r²SCAN predicts that double perovskite Ba₂ZnOsO₆ has a spin-wave stiffness constant D of 199 meV Å² and an exchange constant A of 1.2 pJ/m.

r²SCAN+rVV10 with HSE06 band edges gives C2/c Bi2Se3O10(100) on Pnma Sb2S3(101) (remark: this method missed its lab check) a barrier height for electrons going from Sb₂S₃ to Bi₂Se₃O₁₀ of 0.57 eV.

HSE06 with a spin-orbit shift predicts that HfSe₃/BiOBr bilayer has a calculated energy gap of BiOBr of 3.008 eV and a calculated energy gap of HfSe₃ of 1.053 eV.

r²SCAN predicts that TiIrPtGa (space group I-4m2, #119) has an abs(CQ) for Ir of 84.9 MHz, a maximum iridium nuclear quadrupole resonance (NQR) frequency of 42.4 MHz, a Vzz(Pt) of 4.58 ×10²¹ V/m² and a Pt-site field-gradient asymmetry parameter of 0.00.

HSE predicts that a Ge substitutional paired with an As substitutional (Ge_C–As_C) in C (space group Fd-3m, #227) has an ε(0/+) − Ev of 4.79 eV and an Ec − ε(0/+) of 0.52 eV.

r²SCAN gives NaZn(CO₃)(OH) (space group Pc, #7) (T = 300 K) a frequency at which the normalised accumulated lattice thermal conductivity reaches 50% of 66 1/cm.

r²SCAN with HSE06 band edges predicts that a H interstitial (Hᵢ) in brannerite-type ZnV₂O₆ (space group C2/m, #12) (at the allowed chemical potentials that minimize its formation energy) has an E_form (EF at midgap) of -0.14 eV.

r²SCAN+rVV10 predicts that RbMnS₂ (space group C2/c, #15) has a cell volume per atom of 26.4 A^3/atom.

r²SCAN gives the 197Au Mössbauer resonance in La₂Pt₄AuSn₃ (space group P-4m2, #115) an Au Mössbauer ΔEQ of 1.28 mm/s, a Vzz(Au) of 12.0 ×10²¹ V/m² and an Au-site field-gradient asymmetry parameter of 0.00.

r²SCAN+rVV10 gives RbAuNpSe₃ (space group Cmcm, #63) an abs(CQ) for Au of 133 MHz and a maximum gold nuclear quadrupole resonance (NQR) frequency of 66.4 MHz.

r²SCAN predicts that KBO₂ (space group R-3c, #167) (T = 300 K) has a lattice thermal conductivity κL of 1.2 W/(m K), a κph with boundary scattering for 100 nm grains of 1.1 W/(m K), a thermal diffusivity due to phonons of 0.63 mm²/s and a heat-capacity-weighted relative anharmonic linewidth (% of phonon frequency) of 3.0.

r²SCAN with HSE06 band edges gives Ti-site Al (Al_Ti) in Ga₄TiO₈ (space group C2/m, #12) (at the allowed chemical potentials that minimize its formation energy) (remark: further charges may be stable) a formation energy E_f of the defect with charge 0 for a Fermi level at the top of the valence band of 1.52 eV.

r²SCAN + spin-orbit coupling gives p-type conduction in Bi₄Te₅S (space group Cm, #8) (remark: The undoped crystal's own electrons and holes change the coefficient by 10 μV/K or more up to 10¹⁹ per cm³ at 300 K, up to 10²⁰ at 600 K and up to 10²⁰ at 900 K, and the second set's often at heavier doping and lower temperature too. Those values hang on the gap, and on giving electrons and holes the same relaxation time. r2SCAN usually makes a gap too narrow. HSE06 gives these bands a gap of 0.04 eV) a S (300 K, doping 1e+21 cm⁻³) of 34 μV K⁻¹.

r²SCAN gives NiRhPt₂ (space group Cmmm, #65) a Vzz(Pt) of -3.18 ×10²¹ V/m² and a Pt-site field-gradient asymmetry parameter of 0.94.

r²SCAN gives tetragonal GeP a T_lum (film thickness 10 nm) of 25 %.

r²SCAN + spin-orbit coupling gives conduction electrons in Sr₂Mg₂As₃ (space group C2/m, #12) (remark: The undoped crystal's own electrons and holes change the coefficient by 10 μV/K or more up to 10¹⁸ per cm³ at 600 K and up to 10¹⁹ at 900 K, and the second set's often at heavier doping and lower temperature too. Those values hang on the gap, and on giving electrons and holes the same relaxation time. r2SCAN usually makes a gap too narrow. HSE06 gives these bands a gap of 1.00 eV) a S (300 K, doping 1e+21 cm⁻³) of 1 μV K⁻¹.